compound & space group & functional & wavenumber of the lowest-lying optical phonon at the Brillouin zone centre (negative if imaginary) [cm-1] & average high-frequency dielectric constant & long-wavelength index of refraction (isotropic average) \\
\hline
ZnCd2Al2S6 & P1 & DFT-PBEsol & 50.95 & 5.447 & 2.334 \\